DFT results

Hg3PCl3 (P-3m1) | Pollmann-Büttner model on r2SCAN+rVV10, with the ions' screening | binding energy of the direct exciton including lattice screening: 0.0389 eV | phonon-screened direct exciton radius: 14.6 Å
HgCrO4 (Cmcm) | Pollmann-Büttner model on r2SCAN+rVV10, with the ions' screening | binding energy of the direct exciton including lattice screening: 0.3078 eV | phonon-screened direct exciton radius: 3.2 Å
rubidium cadmium bromide (I4/mcm) | Pollmann-Büttner model on r2SCAN+rVV10, with the ions' screening | binding energy of the direct exciton including lattice screening: 0.1243 eV | phonon-screened direct exciton radius: 8.9 Å
NaLi4InO4 (P2/m) | Pollmann-Büttner model on r2SCAN+rVV10, with the ions' screening | binding energy of the direct exciton including lattice screening: 0.2055 eV | phonon-screened direct exciton radius: 4.8 Å